Calculated properties

ZnSb₂ [#92] (temperature: 600, carriers: electrons, doping: 19) was studied in r2SCAN meta-GGA, where its inverse electron lifetime due to polar phonons in the impurity-free crystal at 600 K equals 13.7 per ps, its deformation potential Ξ of the conduction band equals 1.5 eV, its clamped-ion permittivity ε_∞ used for AMSET transport calculations equals 12.9, its static dielectric constant ε_s (AMSET input) equals 13.6, its effective phonon energy for polar optical scattering equals 20 meV and its longitudinal elastic modulus (AMSET input) equals 77 GPa. CdZnAs2P2 [C2221] (temperature: 600, bands: hse06, carriers: electrons, doping: 19) was studied in AMSET without the carriers' screening of phonons (r2SCAN's bands fitted to HSE06's, with spin-orbit coupling), where its inverse electron lifetime due to polar phonons in the impurity-free crystal at 600 K equals 64.2 per ps and its AMSET thermopower at n = 10¹⁹ cm⁻³ and T = 600 K equals -311 μV/K. Within r2SCAN meta-GGA, MoW₃Hg₂Se₈ [#164] (temperature: 600, carriers: electrons, doping: 19) is found to have an inverse electron lifetime due to polar phonons in the impurity-free crystal at 600 K of 3.9 per ps, a deformation potential Ξ of the conduction band of 1.6 eV and a clamped-ion permittivity ε_∞ used for AMSET transport calculations of 13.6. rhombohedral germanium monotelluride (temperature: 600, bands: hse06, carriers: electrons, doping: 19) was studied in AMSET without the carriers' screening of phonons (r2SCAN's bands fitted to HSE06's, with spin-orbit coupling), where its inverse electron lifetime due to polar phonons in the impurity-free crystal at 600 K equals 29.2 per ps and its AMSET thermopower at n = 10¹⁹ cm⁻³ and T = 600 K equals -310 μV/K.